Simulation summary

RPBE//rev-vdW-DF2 gives the CH3OH* → CH3O* + H* step on Mo(110) with a PhCH3 precoverage of 1.1 nm⁻² (cell cross-section 1.75 nm^2) (remark: the clean surface's cell may differ in width) a transition-state energy relative to that on the clean surface, both referenced to the gas phase of 0.11 eV. r2SCAN+rVV10 gives the etch step CF4(g) → CF3 (on 1 Ni) + F (on 3 Ni) (CF4 breaking its C-F bond) on bare nickel (111) facet (0.83 nm^2 surface supercell) (remark: not checked against measurements) an Ea from the adsorbed state of 1.71 eV, a transition state energy with respect to the separated reactants of 1.48 eV, a backward reaction barrier of 2.29 eV and a max_(i<j) (Ej − Ei) along the reaction path of 1.71 eV. r2SCAN ΔSCF on r2SCAN+rVV10 geometries predicts that a C atom (bonded to 3 F and C; one of 2 alike) of intact adsorbed hexafluoroacetylacetone (enol) on NiSi(010) (clean surface, Pnma indexing, b = shortest axis) (surface coverage 0.89 nm⁻²) (remark: not checked against measurements; the thin slab distorts; the surface is metastable, as it has a lower form) has a core-level C 1s binding-energy shift (relative to C bonded to 3 F and C in gaseous Hhfac, a mean over 2 such atoms, after adding the adsorbate-free surface's work function) of -2.34 eV, an initial-state part of the C 1s shift (relative to C bonded to 3 F and C in gaseous Hhfac, a mean over 2 such atoms, after adding the adsorbate-free surface's work function) of -0.22 eV and a final-state (screening) part of the C 1s shift (relative to C bonded to 3 F and C in gaseous Hhfac, a mean over 2 such atoms, after adding the adsorbate-free surface's work function) of -2.12 eV. r2SCAN+rVV10 gives the reaction Na-O + H2 → Na-H + H-O of one molecule with one Na-O bond in amorphous phase of Na2Si2O5 (transition state, typical 2.24 Å bond, attacked Na [5 O], leaving O [1 Si, 3 Na, 86°, 116° and 120° to the bond]) (remark: a learned potential made the glass; other bonds change too; the attacked bond doesn't fully break) an attacked-Na Bader charge of 0.86 e, a Bader charge q(O) of the leaving atom of -1.49 e, a net atomic charge of the molecule's attacking H from Bader analysis of -0.59 e and a Bader charge q(H) of the transferred atom of 0.47 e. PBEsol on r2SCAN geometries predicts that Rh impurity in V2N [P-31m] (Δμi ≤ 0 and vacancy E_f ≥ 0 as the only bounds on the rich limits, no limits from other compounds) (remark: the same calculation in r2SCAN missed its lab check) has an activation energy for V-vacancy-mediated diffusion at equilibrium under V-rich conditions, referenced to the most stable site of 5.37 eV and an activation energy for V-vacancy-mediated diffusion at equilibrium under N-rich conditions, referenced to the most stable site of 3.69 eV. r2SCAN predicts that Sn on P's site in zinc-blende GaP [F-43m] (net spin 1 μB at charge 0 and 0 μB at charge -1) has a configuration-coordinate difference ΔQ between the q = 0 and q = -1 equilibrium geometries of 1.68 amu^½ Å and a largest atomic displacement between the 0 and -1 charge states of 0.09 Å. rev-vdW-DF2 gives Ti(CH3)Cl3(ads) → Ti(CH3)Cl2(ads) + Cl(ads) on Al3Ti(110) (Al termination, H precoverage 17.1 nm⁻²) (cell cross-section 1.4 nm^2) (remark: this method missed its lab check on clean surfaces' barriers; the search may have missed a lower arrangement of the layer; any barrier to entering the layer is left out) a transition-state energy relative to the gas-phase reactant of -0.87 eV. LAK on r2SCAN geometries gives an O atom (bonded to 1 In, 2 Ga and 1 Zn at 1.87 to 2.57 Å) in amorphous multicomponent oxide with In, Ga and Zn cations in a mole ratio of 3:2:1 (pristine structure from quench run 8) (remark: such values missed their lab check; a learned potential made the glass) a nuclear quadrupole coupling constant C_Q of ¹⁷O of 2.63 MHz. r2SCAN predicts that TiB2 [P6/mmm] (AlB2-type crystal, [2-1-10] shear loading on (0001), cell otherwise free to relax) has a lowest phonon frequency at 24.5% shear strain (small-supercell wavevectors, translational modes excluded, negative if imaginary) of 2.05 THz. harmonic transition-state theory on rev-vdW-DF2 predicts that the reaction Ir(CH2CHCH2)(CO)* → Ir(CO)* + CH2CHCH2* on Ir(100) (remark: this method missed its lab check on barriers) has a decadic logarithm of the forward rate coefficient in s⁻¹ at 200 °C of 9.5, a decadic logarithm of the forward rate coefficient in s⁻¹ at 300 °C of 10.2, a decadic logarithm of the forward rate coefficient in s⁻¹ at 400 °C of 10.7 and a log10 of the backward rate constant in site⁻¹ s⁻¹ at 300 °C and unit coverages of 9.7. LDA on r2SCAN+rVV10 geometries predicts that a short-circuited Pd(111)/wurtzite Zn0.67Mg0.33O(0001)/Pd(111) capacitor (thickness 8 cation planes, cation-ordered alloy (zigzag chains of the less abundant cation), fcc-Pd strained in plane to the ferroelectric, atomically sharp interfaces, monodomain) (remark: the same calculation in HSE06 missed its lab check; sensitive to spin) has an electron barrier height for polarization directed away from the interface of 0.36 eV, an n-type Schottky barrier with polarisation pointing towards the interface of 0.56 eV, a hole barrier height for polarization directed away from the interface of 1.30 eV and a p-type SBH (polarization into the interface) of 1.11 eV. r2SCAN+rVV10 gives the band of the bend of OH bonded to two Zn (the lower in wavenumber of 2 such; one mode per cell) at the reacting site after the step O-H* + O-AlCl2* → (O)2AlCl* + HCl (earlier: AlCl3 monomer binds at O-H and loses Cl as HCl) on amorphous InGaZnO4 with 6.9 OH per nm² (1.2 nm² cell) (remark: such values missed their lab check in r2SCAN+rVV10; one small patch, and a learned potential made the glass; other bonds also changed, which the equation doesn't show; the product may have lower forms) a harmonic frequency ω of 741 1/cm and a harmonic freq. (deuterated, H → D) of 569 1/cm. LAK on r2SCAN geometries predicts that an In atom (bonded to 6 O at 2.06 to 2.40 Å) in amorphous oxide of In and Zn in the atomic ratio 1:2 (pristine structure from quench run 5) (remark: such values missed their lab check, which had only other elements; a learned potential made the glass) has a ¹¹⁵In quadrupolar coupling constant C_Q of -94 MHz. transition-state theory on r2SCAN+rVV10 predicts that the reaction Zn-O + H2O → Zn-OH + H-O of one molecule with one Zn-O bond in amorphous phase of ZnSnO3 (at one 2 Å bond of the attacked ZnO4 unit, selected for low transition-state energy, the leaving O bound to 2 Zn and 1 Sn at 97° and 125° from the bond) (remark: not checked against measurements; a learned potential made the glass; other bonds change too; the search is unsure in glasses with a metal; includes a lasting rearrangement of the glass; no tunnelling or back reaction) has a log₁₀ k_eff (effective rate per bond in s⁻¹, equilibrium with 1 bar gas, 400 °C) of 2.9 and a log₁₀ k_eff (effective rate per bond in s⁻¹, equilibrium with 1 bar gas, 900 °C) of 3.3. RPBE gives the TiC(100)-supported Pd_4 cluster (bare support) (non-reacted adsorption configuration) (remark: the same calculation in r2SCAN+rVV10 missed its lab check) an E(heaped or upright) − E(flat-lying) of 0.91 eV. ωB97M-V//ωB97X-D3(BJ) predicts that the gas-phase ligand exchange Mo(N(CH3)2)4 + SiH2I2 → Mo(N(CH3)2)3I + SiH2IN(CH3)2 has a κ_Eckart (highest TS, 100 °C) of 1, a κ_Eckart (highest TS, 200 °C) of 1, a κ_Eckart (highest TS, 300 °C) of 1 and a κ_Eckart (highest TS, 400 °C) of 1. r2SCAN+rVV10 predicts that an N atom (bonded to 2 C and Si) of intact adsorbed SiH(NMe2)3 on fluorinated monoclinic HfO2(-111) surface (18.3 F/nm²) (surface coverage 0.76 nm⁻²) (remark: the surface is metastable, as it has a lower form; a bond of the surface opens) has a minimum bond distance r_min(N–C) of 1.45 Å, a maximum N–C bond length of 1.46 Å, a d(N–Si) of 1.70 Å and a height h above the top non-H atom of the adsorbate-free slab of 4.5 Å. r2SCAN+rVV10 with HSE06 band edges predicts that interstitial B in AlSb [F-43m] (in the growth that favours it most, with chemical potentials relative to the elements of 0 eV for B) (remark: a lower state may be missing; not checked against measurements) has an E_f(q = -2, EF = E_VBM) of 6.86 eV and an E_f(q = -3, EF = E_VBM) of 8.71 eV. r2SCAN gives an O atom (bonded to 2 In and 2 Ga; 3.57 Å from the defect) at an O vacancy (charge +2; the missing O was bonded to 3 In and 1 Ga; nearest metals In at 2.4 Å, In at 2.5 Å, Ga at 2.7 Å, In at 2.7 Å and Ga at 3.2 Å) in amorphous In-Ga oxide (In:Ga = 1:1) (remark: such values missed their lab check; a learned potential made the glass; the structure isn't a minimum in HSE06) a nuclear quadrupole coupling constant C_Q of ¹⁷O of 2.35 MHz and a η (EFG) of 0.62. r2SCAN+rVV10 predicts that the band of the Hf-O stretch of OH bonded to Hf (mixed with the motion of the slab's own bonds; Hf-O stretch of O bonded to Hf and Si; 2 modes per cell) at the reacting site after the step O-HfI3* + H2O → O-HfI2(OH)* + HI (earlier: HfI4 binds at O-H and loses I as HI) on α-cristobalite SiO2(101) surface with 4.9 single silanol groups per nm² (supercell cross-section 1.6 nm²) (remark: the product may have lower forms) has a ⟨d⟩ of the stretching bonds of 1.973 Å and a longitudinal Cartesian force constant between the bonded atoms of 18.0 eV/Å². collision-limit rate theory on ωB97M-V//ωB97X-D3(BJ) predicts that the gas-phase ligand exchange ScBr3 + In(CH3)3 → Sc(CH3)Br2 + In(CH3)2Br (remark: not checked against measurements; no saddle was found, and the real rate may be far lower; the pair may be trapped as a complex) has a log10 of an upper limit on the reaction probability per collision at 100 °C in the high-pressure limit of -4.1, a log10 of an upper limit on the reaction probability per collision at 200 °C in the high-pressure limit of -3.1, a log10 of an upper limit on the reaction probability per collision at 300 °C in the high-pressure limit of -2.4 and a log10 of an upper limit on the reaction probability per collision at 400 °C in the high-pressure limit of -1.9. rev-vdW-DF2 gives CH4 on the bare gold (111) surface (not dissociated, surface concentration 0.86E14 cm-2) (remark: the same calculation in r2SCAN+rVV10 missed its lab check; the real surface's reconstruction is left out) an adsorption energy (negative if bound) of -0.13 eV. PBEsol on HSE06 geometries gives Sc substituting for Mg complexed with interstitial H in MgO [Fm-3m] (charge +1, spin 1/2, about C3v symmetry, nucleus: H with 4 O at 1.74 to 1.98 Å, 3 Mg at 1.88 Å and 1 Sc at 1.93 Å, part of the defect and with the most spin) (remark: this charge is never the stable one) an isotropic ¹H HFCC a_iso of 902 MHz, an axial component b of the ¹H hyperfine tensor (with A∥ = a + 2b) of 3.28 MHz and a net spin within the atom's Voronoi cell of 0.404 electrons. HSE06 on r2SCAN geometries gives an O vacancy with one H 2.3 Å away (charge 0; as H on metal; the missing O was bonded to 1 In and 3 Zn; the metals nearest to the vacant site are Zn at 1.7 Å, Zn at 1.8 Å, Zn at 1.8 Å, In at 2.3 Å and Ga at 3.6 Å) in amorphous multicomponent oxide with In, Ga and Zn cations in a mole ratio of 1:1:4 (remark: not checked against measurements; a learned potential made the glass; it may ionize in a larger cell; this form is never the stable one in HSE06) a standard deviation σ of the entire In, Ga and H hyperfine pattern in ESR of 15.1 mT, a standard deviation of the complete electron paramagnetic resonance line shape from hyperfine coupling to all indium, gallium and hydrogen nuclei but the single largest contributor of 8.7 mT and a participation ratio (PR) of the spin density as a fraction of a roughly 160-atom cell of 0.067. r2SCAN gives a freestanding 0.23 nm thick membrane with (100) surface orientation, made of HfN [Fm-3m] (1-atomic-layer slab) (remark: magnetic here, unlike the bulk, perhaps spuriously; functionals differ widely on its moments; another spin state competes) an electronic density of states at the Fermi energy, N(EF) of 0.287 states/(eV atom). HSE06+rVV10 on r2SCAN+rVV10 geometries predicts that single zirconium adatom on suspended monolayer HfSe2 (1T polytype) without defects (remark: not checked against measurements; assumes that the spin changes freely) has an energy barrier for passing through the monolayer from the landing site of 2.14 eV. r2SCAN+rVV10 on rescaled rev-vdW-DF2 geometries predicts that outward transport of fluorine atoms at the NiAl (100) facet terminated by aluminum (F coverage 4.5 atoms/nm² (3 per cell), most weakly bound atom moving from its most stable subsurface site (depth ≤ 2.15 Å) to its most stable surface site, the rest staying adsorbed) (remark: not checked against measurements; metastable, as a structure with another adatom moved lies lower; a lower minimum on the inner side makes the barrier from there higher; the saddle leads to a state with another adatom moved) has an overall electronic energy barrier (w/o ZPVE) of 0.77 eV. HSE06//r2SCAN+rVV10 predicts that the removal of one surface atom as GeCl3(g) on Ge(111):Cl with one Cl on every top-layer Ge atom, plus 3.2 adsorbed Cl per nm² (1.25 nm^2 surface supercell) (remark: not checked against measurements; a rebuilt layer, which a real surface needn't reach; an upper bound) has a ΔE_removal at the most favorable site found, with any ligands drawn from the surface of 2.17 eV. PBEsol gives 6-atom Zn nucleus on a Rh(111) substrate (non-reacted adsorption configuration) (remark: the same calculation in r2SCAN+rVV10 missed its lab check; a larger cell may hold a lower, longer shape) an E(heaped or upright) − E(flat-lying) of 0.97 eV. transition-state theory on r2SCAN+rVV10 with PBEsol's prefactor gives an individual Mg adatom at the Ru(0001) B-step with triangular microfacets (remark: this method missed its lab check on barriers; the slab's magnetism may be an artefact) a hopping rate per path along the step edge, at its foot, at 25 °C of 1.2e+08 s⁻¹, a hopping rate per path along the step edge, at its foot, at 100 °C of 9.1e+08 s⁻¹, a hopping rate per path along the step edge, at its foot, at 250 °C of 9.1e+09 s⁻¹ and a hopping rate per path along the step edge, at its foot, at 400 °C of 3.3e+10 s⁻¹. rev-vdW-DF2 gives an ordered monolayer of the thiol C10H5F17S (R-SH → RS* + H*, R = 1H,1H,2H,2H-perfluorodecyl, H* on a surface anion) on bare rutile GeO2(110) (areal density 2.24 nm⁻², 2-molecule supercell) (remark: this kind of calculation missed its lab check; sensitive to the slab's thickness; such tilts were far too large) a mean tilt angle θ of the tails relative to the surface normal of 53.5 deg. r2SCAN gives TiO2 [I41/amd] (anatase structure, in shear on (011) along [100], other stresses relaxed) a strain normal to the shear plane at 1.4% shear strain of 0.0 %, a strain normal to the shear plane at 3.5% shear strain of 0.0 %, a strain normal to the shear plane at 7% shear strain of -0.2 %, a strain normal to the shear plane at 10.5% shear strain of -0.3 %, a strain normal to the shear plane at 12.2% shear strain of -0.5 % and a strain normal to the shear plane at 14% shear strain of -0.7 %.